Computed values

| Formula | Case | Method | Remark | Bader partial charge on the reacting W atom in the transition-state structure [e] | Bader partial charge on the reacting O atom in the transition-state structure [e] | Bader partial charge on the reacting Mo atom in the transition-state structure [e] | Bader partial charge on the reacting F atom in the transition-state structure [e] |
|---|---|---|---|---|---|---|---|
| bare W(110) | reaction [C2H5O]* + MoF6 → F* + [C2H5O]MoF5* at a full inhibitor layer of ethanol (bound by EtOH → C2H5O* + ½ H2; 6.7 per nm²), less one molecule per cell,, 1.48 nm² cell | r2SCAN+rVV10 | other bonds change too; the reference layer relaxed to a lower form | 0.35 | -1.14 | 2.07 | -0.71 |